DFT results

pre-fluorinated monoclinic HfO₂(-111) (rearranged, F-bearing) that has lost 3.1 O/nm² and gained 2 F in place of each lost atom, cell area 1.31 nm² | RPBE//r2SCAN+rVV10 (remark: a rebuilt layer, which a real surface needn't reach) | shift of the vacuum level from the unmodified surface (against the potential deep in the slab): -0.16 eV
aqueous cleavage of the Sn-O bond of Sn(OH)3-OZn(OH)(H2O)2 (a cluster model of an oxide of In, Ga, Zn or Sn, such as IGZO or ITO) by H3PO4, pathway with the entering group first bound to the metal, at 1 M etchant with 3 more explicit waters | ωB97M-V/SMD//B3LYP-D4 (remark: this method missed its lab check; no saddle was found, so a constrained structure stands in for it; includes the metal's uptake of water; the metal may hold too few waters; forms with a further bridge, which can be much lower, were left out) | electronic energy of the first transition state relative to the separated reactants (Sn-O forms): -177.2 kJ/mol
gaseous SnCl4(OMe2), name: tetrachloro(dimethyl ether)tin | ωB97M-V//ωB97X-D3(BJ) | Cl 3p share of the orbital emptied by vertical ionization: 99 % | root-mean-square radius of the orbital emptied by vertical ionization: 1.9 Å
the reaction C2* → 2 C* on Al-terminated θ-CuAl2(001) | optB88-vdW//rev-vdW-DF2 (remark: not checked against measurements) | reaction energy (each species adsorbed separately): 0.17 eV
cation-deficient rocksalt Zn₀.₆₇Mg₀.₃₃O with 8.33% Y and 4.17% compensating vacancies on the cation sublattice, fully relaxed Zn₂₆Mg₁₆Y₄O₄₈ supercell, one special quasi-random structure | r2SCAN+rVV10 | volume per cation site: 19.81 Å³
the reaction SiF2(CH3)2* → SiF2CH3* + CH3* on Mo(110) | rev-vdW-DF2 (remark: DFT didn't follow the whole path) | Si-C distance in the transition state (breaking bond): 1.97 Å | magnitude of the transition state's imaginary frequency (rigid slab): 66 cm-1 | net Bader charge on the adsorbate in the transition state: -0.63 e | zero-point correction to the forward barrier: -0.07 eV
amorphous InGaZnO4 of low density (5.53 g/cm³), Ga atom (bonded to 5 O; 3.65 Å from the defect) at interstitial H (charge -1; as H on metal; nearest metals Ga at 1.7 Å, Zn at 1.8 Å, Zn at 2.1 Å, Zn at 3.3 Å and Ga at 3.7 Å) | r2SCAN (remark: such values missed their lab check; a learned potential made the glass; usually not the lowest form at this charge; includes a lasting rearrangement of the glass) | quadrupole coupling C_Q of ⁷¹Ga: -24.9 MHz | field-gradient asymmetry η: 0.05
CH₃CH₂CH₂C adsorbate on Ir(211) | rev-vdW-DF2 (remark: this method missed its lab check) | formation energy (against CH4(g) and H2(g)): 1.80 eV
ordered Hf₀.₅Zr₀.₅O₂ (space group Pc, monoclinic), carbon–carbon defect pair (C(O)–C(O)), polar orthorhombic phase, Hf and Zr in alternate (001) planes, charge +2, on the O site with 2 Hf at 2.04 to 2.13 Å and 1 Zr at 2.17 Å and the O site with 2 Hf at 2.04 to 2.14 Å and 1 Zr at 2.17 Å, atom: Hf with 5 O at 1.96 to 2.16 Å and 2 C at 2.29 to 2.31 Å, 2.3 Å from the defect | r2SCAN (remark: leaves out electrons in basins with no nucleus) | Bader charge of Hf (ground state): 2.54 e | change in the Bader charge of Hf (from the perfect crystal): -0.12 e
methylated a-SiO₂ representing SiOCH, with surface densities of 2.8 nm⁻² for Si-CH₃ and 1.4 nm⁻² for OH, reaction O-H* + TiCl4 → O-TiCl3* + HCl, supercell area of 1.45 nm² | r2SCAN+rVV10 (remark: one patch of a glass that a learned potential made; the slab may have a lower form) | Bader charge of the reacting H atom at the transition state: 0.52 e | Bader charge of the reacting Ti atom at the transition state: 2.11 e | Bader charge of the reacting Cl atom at the transition state: -0.56 e
(0001)-oriented Ru with a (2×2) superstructure of hcp-bound O (one O per four surface Ru atoms), reaction Hf(NEtMe)4 → Hf(NEtMe)3* + NEtMe* (Hf(NEtMe)4 = tetrakis(ethylmethylamido)hafnium), at a gas pressure of 10 Pa, in a 1.01 nm² simulation cell | transition-state theory on optB88-vdW//r2SCAN+rVV10 (remark: r2SCAN+rVV10 missed its lab check on sticking probabilities; crowded by its periodic images; the product can fall back, so it assumes a further step that takes 1 s) | log10 of the net rate per site in s⁻¹, ignoring competing reactions (150 °C): 1.2 | log10 of the net rate per site in s⁻¹, ignoring competing reactions (250 °C): 1.1 | log10 of the net rate per site in s⁻¹, ignoring competing reactions (350 °C): 1.0 | log10 of the net rate per site in s⁻¹, ignoring competing reactions (450 °C): 0.2
second transition state in the aqueous cleavage of the Ta-O bond of TaO(OH)2-OTaO(OH)2 (a cluster model of Ta2O5) by HF2⁻ with NH4⁺, 3 further explicit waters, etchant at 1 mol/L, its parts already together, a path on which the metal first binds the new group; at this point: Ta-F forms | ωB97M-V/SMD//B3LYP-D4 | Ta-O Wiberg bond order (bond to the leaving group): 1.09 | intrinsic atomic orbital charge on the central Ta: 2.06 e | intrinsic atomic orbital charge on the leaving O: -0.79 e | Ta-F Wiberg bond order (forming bond): 0.04
wet-etch step in which HF in water breaks the In-P bond of the InP cluster model In(OH)₂(H₂O)-PH₂, pathway with the entering group first bound to the metal, at 1 M etchant with 3 more explicit waters | ωB97M-V/SMD//B3LYP-D4 (remark: this method missed its lab check; the metal has fewer neighbors than in many solids, so may react far more easily than its film; the metal may hold too few waters; ωB97M-V's barriers on metals are below measured ones) | Gibbs energy barrier at 25 °C (largest rise from the reactants or any minimum reached first, even off the path): 82.2 kJ/mol | log10 of the Eyring rate per bond in s⁻¹ (25 °C, 1 mol/L of etchant): -1.6
the product complex of the gas-phase abstraction MoI4 + SiH3 → MoI3 + SiH3I, quartet | ωB97X-D3(BJ) | entropy at 298 K and 1 bar relative to the separated reactants: -130.2 J/(mol K) | total Hirshfeld charge on the first reactant's atoms: -0.14 e | net spin population on the first reactant's atoms: 2.97
the gas-phase dissociation SiHMe2 → SiHMe + CH3 | PBE0-D3(BJ)//ωB97X-D3(BJ) (remark: not checked against measurements) | bond dissociation energy at 0 K: 2.89 eV
gaseous GaHBr, name: bromohydridogallium | ωB97X-D3(BJ) | Hirshfeld charge on the Ga atom: 0.31 e | Hirshfeld charge on the H atom: -0.10 e | Hirshfeld charge on the Br atom: -0.22 e | Hirshfeld spin population on the Ga atom: 0.71 | Hirshfeld spin population on the H atom: 0.16 | Hirshfeld spin population on the Br atom: 0.13
5-layer stack of MoS2 in AbA BcB CbC AcA CbC stacking, stacking sequence read from the bottom up, capital letters denote anions | HSE06 on r2SCAN+rVV10 geometries (remark: not checked against measurements) | conduction band minimum relative to the vacuum above (at K): -4.268 eV | share of the conduction band minimum on layer 1 from the bottom: 0.00 % | share of the conduction band minimum on layer 2 from the bottom: 0.00 % | share of the conduction band minimum on layer 3 from the bottom: 0.00 % | share of the conduction band minimum on layer 4 from the bottom: 100 % | share of the conduction band minimum on layer 5 from the bottom: 0.00 %
dissociation step [CrF₂(H₂O)₄]⁺ = [CrF₂(OH)(H₂O)₃] + H⁺ (aqueous) | PBE0-D3(BJ)/SMD//B3LYP-D4 with no outer waters and a literature proton hydration energy (remark: the same calculation in ωB97M-V/SMD missed its lab check; the method's mean absolute error on like measurements is 4.1 log units) | pKa at 25 °C: 5.8
PdAl (space group P213), (201) surface, outer planes as cut: Al/Pd/Pd/Pd at depths of 0.0/0.2/0.4/0.8 Å | r2SCAN+rVV10//rev-vdW-DF2 (remark: not checked against measurements) | surface energy (at mid-range chemical potentials): 2.29 J/m²
anatase titanium(IV) oxide, nitrogen–hydrogen defect pair (N(O)–Hᵢ), charge +1, spin 1/2, about Cs symmetry, nucleus: O with 3 Ti at 1.83 to 2.01 Å, 4.28 Å from the atom with the most spin | HSE06 (remark: this charge is never the stable one) | principal ¹⁷O hyperfine value (smallest in size): 0.22 MHz | principal ¹⁷O hyperfine value (middle in size): 0.35 MHz | principal ¹⁷O hyperfine value (largest in size): -8.75 MHz | core-polarization part of the isotropic ¹⁷O hyperfine coupling: 2.48 MHz
P2O5-SiO2 glass with an atomic ratio Si:P of 8:1 (model composition Si₃₂P₄O₇₄), one CO2 molecule, at the transition state in the bottleneck of one simulation cell, centered 2.02 Å from the nearest atom of the unperturbed glass, shortest contact C···O 2.46 Å | r2SCAN+rVV10 (remark: the glass is a bond-switching model; bonds of the glass change; what the saddle joins is unconfirmed; the barrier is only a lower bound for its path) | harmonic wavenumber of the guest with the glass held still (7th highest mode): 160 cm-1 | harmonic wavenumber of the guest with the glass held still (8th highest mode): 150 cm-1
CdTe (space group F-43m), antiphase boundary on (110), after sliding sideways from the ideal structure, under 2% tensile biaxial strain in the plane | r2SCAN (remark: not checked against measurements) | fault energy: 928 mJ/m²
AlN(0001), with NH2 on three in four of the top Al atoms and NH3 on the rest, reaction N-H* + MoO2Br2 → N-MoO2Br* + HBr, 1.00 nm² cell, gas at 10 Pa | transition-state theory on r2SCAN+rVV10 (remark: this method missed its lab check on sticking probabilities; includes a surface proton's move; the polar slab has an unscreened field) | Arrhenius activation energy of the reaction from the adsorbed state (250 °C): 0.45 eV | log10 of the prefactor of the reaction from the adsorbed state in s⁻¹ (250 °C): 13.7 | log10 of the rate constant of the reaction from the adsorbed state in s⁻¹ (250 °C): 9.4
C in place of one Rh atom 2.2 Å below the Rh(111) surface, C relaxes off the site | BEEF-vdW on rescaled rev-vdW-DF2 geometries (remark: the same calculation in rev-vdW-DF2 missed its lab check on pure metals) | substitution energy (C taken from gaseous CH4 minus 2 H2, Rh returned to solid Rh): 2.99 eV | segregation energy (from the like site 4.3 Å deep, negative if this site is favored): -0.63 eV
Al₅Ni₂Zr (space group I4/mmm, tetragonal), cell and coordinates from the r²SCAN meta-GGA | LAK + Boltzmann transport with a constant relaxation time (remark: the same calculation in r2SCAN missed its lab check on Hall coefficients for a constant mean free path; so anisotropic that a polycrystal's value can lie far from the mean) | ordinary weak-field Hall coefficient at 295 K (negative if electron-like) (field along a): 2.22 ×10⁻¹⁰ m³/C | ordinary weak-field Hall coefficient at 295 K (negative if electron-like) (field along c): 0.169 ×10⁻¹⁰ m³/C | ordinary weak-field Hall coefficient at 295 K (negative if electron-like) (averaged over directions): 1.53 ×10⁻¹⁰ m³/C
dissociation of cyclo[CH(SiCl₂)CHCHCHCH]* into cyclo[CH(SiCl)CHCHCHCH]* and Cl* on the Ru/Si-terminated (110) slab of CsCl-type RuSi | rev-vdW-DF2 (remark: not checked against measurements) | reaction energy (each species adsorbed separately): 0.32 eV
GaN (space group P63mc), Si on Ga's site at the extrinsic stacking fault on (0001), charge +1 | HSE06 on r2SCAN geometries (remark: not checked against measurements) | segregation energy (on the site nearest the fault plane, negative if bound, from the side of the polar fault on which the guest's energy is lower): 0.092 eV | segregation energy (on the lowest site near the fault, negative if bound, from the side of the polar fault on which the guest's energy is lower): 0.000 eV
isolated system of one neutral lithium atom and one neutral germanium atom, lowest potential curve found, separated-atom asymptote set to zero | scalar-relativistic r2SCAN (remark: not checked against measurements) | interaction energy (0.7 Å apart): 78.74 eV | interaction energy (0.8 Å apart): 48.49 eV | interaction energy (0.9 Å apart): 31.09 eV | interaction energy (1 Å apart): 20.70 eV | interaction energy (1.1 Å apart): 14.17 eV | interaction energy (1.2 Å apart): 9.868 eV
rutile tin(IV) oxide, ruthenium interstitial (Ruᵢ) | HSE06 (remark: a lower state may be missing; this method missed its lab check on levels) | zero phonon line (hole capture at charge +2): 1.74 eV | relaxation energy (hole capture at charge +2): 0.82 eV | mean phonon energy (hole capture at charge +2): 69 meV | lower bound on the Huang Rhys factor (hole capture at charge +2): 11.9 | classical barrier to nonradiative capture (hole capture at charge +2): 0.26 eV | emission peak if radiative (hole capture at charge +2): 0.92 eV
bare Cu(111) vs. methylated a-SiO₂ as a SiOCH model (2.8 nm⁻² Si-CH₃, 1.4 nm⁻² OH), initial uptake of tricarbonyl(1,3-cyclohexadiene)ruthenium after the inhibitor (dimethylamino)trimethylsilane (100 Pa; a full layer wherever it stays), gas-phase precursor at a pressure of 10 Pa | transition-state theory on r2SCAN+rVV10 (no better than guessing on published processes) (remark: this method missed its lab check on sticking probabilities; first steps on ideal surfaces, not a film's selectivity; one patch of a glass that a learned potential made; the limits are for a further step that takes 1 s or no time; the slab may have a lower form; this approach missed its lab check on selectivity; uptake on SiOCH may be too low) | lower limit of log10 of the uptake rate on Cu(111) over that on SiOCH (150 °C): 19.0 | lower limit of log10 of the uptake rate on Cu(111) over that on SiOCH (250 °C): 16.2 | lower limit of log10 of the uptake rate on Cu(111) over that on SiOCH (350 °C): 12.1 | upper limit of log10 of the uptake rate on Cu(111) over that on SiOCH (150 °C): 47.5 | upper limit of log10 of the uptake rate on Cu(111) over that on SiOCH (250 °C): 39.5 | upper limit of log10 of the uptake rate on Cu(111) over that on SiOCH (350 °C): 34.4
amorphous In-Ga-Zn-O (In:Ga:Zn = 5:1:3), O atom (bonded to 2 Ga and 1 Zn; 3.89 Å from the defect) at interstitial H (charge -1; as H on metal; nearest metals In at 2.0 Å, In at 2.1 Å, In at 2.3 Å, Zn at 2.8 Å and Ga at 3.4 Å) | LAK on r2SCAN geometries (remark: such values missed their lab check; a learned potential made the glass; usually not the lowest form at this charge) | quadrupole coupling C_Q of ¹⁷O: 3.79 MHz
the gas-phase dissociation CCl3Br → CCl3 + Br | r2SCAN-D4//ωB97X-D3(BJ) (remark: not checked against measurements) | bond dissociation energy at 0 K: 2.08 eV